bare, unpassivated (100) MgO, surface Mg atom (bonded to 5 O; 2.2 Å below the adsorbate-free surface's top heavy atom) beside intact adsorbed SiHCl3, at a coverage of 0.71/nm² / HSE06 ΔSCF on r2SCAN+rVV10 geometries (remark: its lab check passed, but had no case like this; its calibration, in a metal, may not carry over; a bond of the surface opens) / core-level Mg 2p3/2 binding energy (from the vacuum level of the adsorbate-free surface, calibrated to one measured line) 53.63 eV